Calculated properties

- AgF3Mn (space group Pm-3m, cubic): PET-OMat-S (machine-learned potential) lowest Γ-point phonon frequency excluding acoustic modes (imaginary reported as negative) -48.96 cm^-1
- Hf2N4VZr (space group Pmmm, orthorhombic): HSE06 lowest Γ-point phonon frequency excluding acoustic modes (imaginary reported as negative) 112.2 cm^-1
- MoPd5 (space group P-62m, hexagonal): SevenNet-l3i5 (machine-learned potential) lowest Γ-point phonon frequency excluding acoustic modes (imaginary reported as negative) 92.72 cm^-1
- CuHg2InS4 (space group Pmn2_1, orthorhombic): PBEsol lowest Γ-point phonon frequency excluding acoustic modes (imaginary reported as negative) 26.13 cm^-1
- NiCu5Al4 (space group P3m1): SevenNet-l3i5 (machine-learned potential) lowest Γ-point phonon frequency excluding acoustic modes (imaginary reported as negative) 37.33 cm^-1
- Li2SeTeTl2 (space group P4mm, tetragonal): SevenNet-0 (machine-learned potential) lowest Γ-point phonon frequency excluding acoustic modes (imaginary reported as negative) 31.75 cm^-1
- Ba2GaNbO6 (space group P4/mmm, tetragonal): MACE-MPA-0 (machine-learned potential) lowest Γ-point phonon frequency excluding acoustic modes (imaginary reported as negative) -66.71 cm^-1
- GeSeZn (space group P3m1, trigonal): PET-MAD-S 1.6 (machine-learned potential) lowest Γ-point phonon frequency excluding acoustic modes (imaginary reported as negative) -32.84 cm^-1